[DFT (PBE)] Mg3Cd3Sb4 (space group P-42m), at 3 GPa: mean atomic volume = 29.1 Å^3/atom